Computed values

Mg<sub>2</sub>SrAs<sub>2</sub> (#139)
functional: DFT (PBEsol)
imaginary part of the refractive index at 193 nm: 2.135